- Pr2Re3B6 [C2/c]: DFT-r2SCAN DOS at E$_F$ with SOC 0.39 per eV per atom
- Sr$_3$LaPt$_2$ [C2/m]: DFT-r2SCAN DOS at E$_F$ with SOC 0.56 per eV per atom